O vacancy near the amorphous Al2O3/amorphous SiO2 interface, 1.2 Å into the amorphous Al2O3 from interface 1 by TASK (remark: one site in one model; a metastable level in HSE06; includes a wider rearrangement of the stack; an unsure charge correction; a lower structure may be missing; the same calculation in HSE06 missed its lab check) -> (+2/+1) charge transition level above the VBM of amorphous Al2O3 4.00 eV